{"compound": "stannite CuZn2GaSe4", "space_group": "I-42m", "method": "r2SCAN", "bulk modulus [GPa]": 67}
{"compound": "V5O9 (vanadium oxide)", "space_group": "P1", "method": "r²SCAN+U", "bulk modulus [GPa]": 182}
{"compound": "Co2Sc2O3Se2", "space_group": "Immm", "method": "r²SCAN+U", "bulk modulus [GPa]": 111}
{"compound": "K4ZnAs2", "space_group": "R-3m", "method": "r²SCAN+rVV10", "bulk modulus [GPa]": 18}
{"compound": "La2Cu6P5 (lanthanum copper phosphide)", "space_group": "I4/mmm", "method": "r2SCAN", "bulk modulus [GPa]": 106}
{"compound": "Zr-Ni-Al compound Zr2NiAl3", "space_group": "R-3m", "method": "PBEsol", "bulk modulus [GPa]": 132}
{"compound": "La3Mo14O30", "space_group": "P1", "method": "r²SCAN+U", "bulk modulus [GPa]": 126}
{"compound": "In2Ti5N3 (indium titanium nitride)", "space_group": "R-3m", "method": "r2SCAN", "bulk modulus [GPa]": 166}
{"compound": "NaScSi2O6", "space_group": "C2/c", "method": "r2SCAN", "bulk modulus [GPa]": 112}
{"compound": "Re-Fe compound ReFe15", "space_group": "Pm-3m", "method": "r2SCAN", "bulk modulus [GPa]": 172}
{"compound": "Au2RhIn", "space_group": "P4/mmm", "method": "r2SCAN", "bulk modulus [GPa]": 162}
{"compound": "CsLu2Cu3Se5 (cesium lutetium copper selenide)", "space_group": "Cmcm", "method": "r²SCAN+rVV10", "bulk modulus [GPa]": 57}